## rutile titanium(IV) oxide, H at an interstitial site (Hᵢ), charge 0, spin 1/2, about C1 symmetry, nucleus: Ti with 6 O at 1.97 to 2.12 Å, with the most spin
DD-PBE0 on HSE06 geometries results
remark: hardly checked against measurements for such a metal; the orbital term is left out, and may be large
axial ⁴⁷Ti hyperfine coupling b (A∥ = a + 2b): 11.3 MHz

## OH-terminated α-cristobalite SiO₂(101) (4.9 single silanols/nm²), etch step (*O)3Si(OH) + HF(g) + H2O(g) → (*O)2SiF(OH) + *OH + H2O(g) (HF breaking the Si-O back bond, with H2O as the proton's relay), A = 1.63 nm² per surface cell
ωB97M-V//r2SCAN+rVV10 with a CCSD(T) cluster correction results
remark: not checked against measurements
co-adsorption energy of both molecules before reaction (negative if bound): -1.14 eV
reaction energy (from the separated reactants to the separated products): 0.04 eV
reaction energy (from the separated reactants to the adsorbed products, before desorption): -0.41 eV

## N in place of one Si atom 1.4 Å below the Si-terminated MnP-type RhSi(011) surface, axes b < a < c, N relaxes off the site
RPBE on rescaled rev-vdW-DF2 geometries results
remark: the same calculation in rev-vdW-DF2 missed its lab check on pure metals
substitution energy (N taken from gaseous NH3 minus 3/2 H2, Si returned to solid Si): 4.11 eV
segregation energy (from the like site 4.2 Å deep, negative if this site is favored): -0.81 eV

## bare Rh(111) surface, P atom (bonded to 3 Rh of the surface) of reacted PCl3 (split into P (on Rh) and 3 × Cl (on Rh)), surface coverage 1.01 nm⁻²
r2SCAN on r2SCAN+rVV10 geometries results
remark: other products may be lower
Bader charge of P (ground state): 0.23 e
Bader charge of P (with the core hole, counting its charge): -0.21 e
adsorbate's gain of Bader electrons with the core hole (which overstates the charge transfer): 1.44

## non-crystalline In–Ga–Zn oxide with [In]:[Ga]:[Zn] = 1:1:2, O atom (bonded to 1 In, 1 Ga and 2 Zn at 1.89 to 2.29 Å), quenched sample no. 1, free of defects
r2SCAN with semicore states results
remark: such values missed their lab check; a learned potential made the glass
quadrupole coupling C_Q of ¹⁷O: 4.40 MHz

## amorphous Si₃N₄ with 4.3 NH₂ and 4.3 NH per 100 Å² of surface, reaction [C5H9O2]* + Mo(CO)6 → [C5H9O2]Mo(CO)5* + CO at a full inhibitor layer of pivalic acid (bound by tBuCOOH + NH2* → C5H9O2* + NH3; 3.4 per nm²), slab cell with a surface area of 1.16 nm²
optB88-vdW//r2SCAN+rVV10 results
remark: not checked against measurements; its edge-sharing tetrahedra may be unusually reactive; one patch of a glass that a learned potential made; the slab has a lower form
reaction energy (from the separated reactants to the adsorbed products): 1.23 eV
reaction energy (from the separated reactants to the separated products): 1.28 eV

## pristine Mo(110), reaction AlMe2(OiPr) → C5H12AlO* + H* (by C-H scission; AlMe2(OiPr) = isopropoxodimethylaluminium), 1.12 nm² periodic slab, gas held at 10 Pa
transition-state theory on rev-vdW-DF2//r2SCAN+rVV10 results
remark: this method missed its lab check on sticking probabilities; a lower path may exist; other bonds change too; with estimated vibrations
log10 of the net rate per site in s⁻¹, ignoring competing reactions (150 °C): 4.4
log10 of the net rate per site in s⁻¹, ignoring competing reactions (250 °C): 4.3
log10 of the net rate per site in s⁻¹, ignoring competing reactions (350 °C): 4.3
log10 of the net rate per site in s⁻¹, ignoring competing reactions (450 °C): 4.3

## Ta (space group P42/mnm), interstitial Si
RPBE on r2SCAN geometries results
remark: not checked against measurements
solution energy (against bulk Si): 1.17 eV

## H₂O₂-mediated oxidation of the silicon model compound Si(SiH₃)₂F–H at the Si–H bond in aqueous solution, multistep oxidation in 1 M etchant with 3 extra explicit solvent waters
ωB97M-V/SMD//B3LYP-D4 results
remark: this method missed its lab check
Gibbs energy of the reactant complex relative to the separated reactants (25 °C): 20.6 kJ/mol
Gibbs energy of the intermediate relative to the separated reactants (adduct, 25 °C): 40.2 kJ/mol
Gibbs energy of the second transition state relative to the separated reactants (H-O forms, Si-H breaks and O-O breaks, 25 °C): 105.2 kJ/mol
Gibbs energy of the product complex relative to the separated reactants (25 °C): -417.6 kJ/mol

## non-crystalline In–Ga–Zn oxide with [In]:[Ga]:[Zn] = 4:2:3, O atom (bonded to 1 In, 2 Ga and 1 Zn at 1.90 to 2.51 Å), quenched sample no. 2, free of defects
HSE06 on r2SCAN geometries results
remark: such values missed their lab check; a learned potential made the glass
quadrupole coupling C_Q of ¹⁷O: 2.28 MHz

## OH-terminated amorphous HfO₂ (6.7 OH nm⁻²), reaction O-H* + HfCp2Cl2 → O-Hf(C5H5)Cl2* + CpH (HfCp2Cl2 = dichlorobis(cyclopentadienyl)hafnium) at a full inhibitor layer of acetylacetone (enol) (bound by Hacac + OH* → C5H7O2* + H2O; 3.3 per nm²), slab cell with a surface area of 1.19 nm²
HSE06-D3(BJ)//r2SCAN+rVV10 results
remark: not checked against measurements; from a constrained structure, not a true saddle; one patch of a glass that a learned potential made
transition-state energy (relative to the separated reactants): 3.22 eV
activation barrier (from the adsorbed state): 4.03 eV
shift of the transition-state energy by the inhibitor (inhibited less uninhibited surface, each at its best site): 4.05 eV

## gas-phase reaction HfCp2(NMe2)2 → HfCp2H(NMe2) + MeN=CH2
ωB97M-V//PBE0-D3(BJ) results
remark: not checked against measurements
reaction enthalpy at 298 K: 150.6 kJ/mol
Gibbs energy of reaction at 298 K and 1 bar: 96 kJ/mol
Gibbs energy of reaction at 500 K and 1 bar: 58 kJ/mol
Gibbs energy of reaction at 700 K and 1 bar: 21 kJ/mol